Calculated properties

[DFT (r2SCAN)] tetragonal SrPdAuSi2 in I-4m2, tetragonal, uniaxially strained by -1.2% along [110]: minimum optical phonon frequency ω_min at the Γ point (imaginary modes negative) = 61.71 cm-1